First-principles data

| compound | space group | case | functional | remark | result | lab value |
|---|---|---|---|---|---|---|
| hexagonal ordered Ta<sub>0.2</sub>Nb<sub>0.8</sub>N | #187 | (11-20) plane strained biaxially by +2.4% | DFT-r2SCAN | - | near-Fermi-level density of states (DOS, window half-width ≈ 0.2 eV) 0.054 states/eV per atom; half-trace of the in-plane stress tensor (compression negative) 17.10 GPa | - |
| cubic strontium stannate | #221 | - | DFT-PBE | - | lattice parameter a 4.101 Å; mass density 6.123 g/cm³; mean nearest-neighbour (NN) spacing 2.220 Å; minimum Sn–neighbor distance d<sub>min</sub> 2.051 Å | SrSnO3 (perovskite, Pnma): density = 6.434 g/cm³ (from unit-cell volume) |
| trigonal Al<sub>4</sub>Te<sub>2</sub>SeS | #143 | - | DFT (LDA) | doubtful: it includes the strain energy of another functional's geometry | ΔH<sub>f</sub> -0.52 eV atom⁻¹ | - |
| monoclinic Ge<sub>2</sub>Sb<sub>2</sub>S<sub>5</sub> | #8 | - | rev-vdW-DF2 | - | calculated min. direct gap 0.355 eV | - |
| trigonal ordered Sc<sub>0.5</sub>Al<sub>0.5</sub>N | #156 | - | DFT-r2SCAN | - | calculated electronic band gap 3.56 eV | - |
| BiSbS3 | - | sheet | HSE06@PBE | - | IP 6.29 eV | - |
| rhombohedral AlY<sub>2</sub>Sc<sub>2</sub>N<sub>5</sub> | #160 | - | DFT-PBE | doubtful: it includes the strain energy of another functional's geometry | ΔH<sub>f</sub> -1.59 eV atom⁻¹ | - |
| monoclinic Ni<sub>2</sub>PdPtSi<sub>4</sub> | #6 | (001) plane strained biaxially by +1% | DFT-PBE | - | lattice parameter a 5.466 Å; lattice parameter b 3.508 Å; unit-cell edge length c 5.813 Å; mass density 7.916 g/cm³; mean nearest-neighbour (NN) spacing 2.366 Å; shortest bond length from Pd to its first coordination sphere 2.365 Å | - |
| hexagonal chromium disilicide | - | - | DFT-HSE06 | - | calculated electronic band gap 1.23 eV | band gap = 0.3 eV (approximate) |
| pyrochlore yttrium hafnate | - | -1% strain applied along the [110] axis | DFT-PBE | doubtful: the differences between the cells may be largely numerical noise or rounding | electron effective mass 0.64 m_e | - |
| orthorhombic MgPbSSe | #25 | - | MACE-MPA-0 (machine-learned potential) | - | lowest ω<sub>opt</sub>(Γ) (< 0 if imaginary) 63.95 1/cm | - |
| rhombohedral ordered CdSe<sub>0.5</sub>Te<sub>0.5</sub> | #160 | (0001) plane strained biaxially by -1% | PET-OMAD-S (machine-learned potential) | without LO-TO splitting | highest Γ-point phonon frequency 176 1/cm | - |